First-principles data

free-standing (001) slab of polar orthorhombic (Pca21) HfO$_2$ with 8 cation layers, polar axis [001], adsorbed species: OH⁻ (positive face) and H⁺ (negative face), 1 each per 26 Å² by one-shot HSE06 on r2SCAN+rVV10 orbitals and geometries (remark: not checked against measurements) => surface energy γ (mean of both faces, relative to the crystal and free H2O at 0 K) 1.29 J/m², relative energy ΔE taking the bulk m-phase (P21/c) and isolated H$_2$O at 0 K as zero 335.2 meV per cation, E$_{rel}$ of the parent crystal (reference: bulk monoclinic P21/c) 71.9 meV per cation
free-standing (110) slab of tetragonal (P42/nmc) Hf$_{0.5}$Zr$_{0.5}$O$_2$ with 6 cation layers, indexed on a 3.6 × 3.6 × 5.2 Å cell, Hf and Zr in alternate planes, in-plane lattice relaxed, with areas as cut, bare by PBEsol on r2SCAN+rVV10 geometries (remark: not checked against measurements) => surface energy γ (mean of both faces) 1.76 J/m², relative energy ΔE referenced to monoclinic P21/c bulk 586.8 meV per cation, E$_{rel}$ of the parent crystal (reference: bulk monoclinic P21/c) 106.6 meV per cation, magnitude of the vacuum-level step across the film 0.01 eV
free-standing (110) slab of tetragonal (P42/nmc) ZrO$_2$ with 6 cation layers, hkl for a 3.6 × 3.6 × 5.2 Å cell, 2 O_ads (peroxo) per 26 Å² cell per side by r2SCAN on r2SCAN+rVV10 geometries (remark: not checked against measurements) => surface energy γ (mean of both faces, relative to the crystal and free O2 at 0 K) 1.86 J/m², relative energy ΔE taking the bulk m-phase (P21/c) and isolated O$_2$ at 0 K as zero 591.0 meV per cation, E$_{rel}$ of the parent crystal (reference: bulk monoclinic P21/c) 79.8 meV per cation, ΔE per O added as peroxide (from bare film + O$_2$, ΔE < 0 favourable) -0.014 eV, magnitude of the vacuum-level step across the film 0.01 eV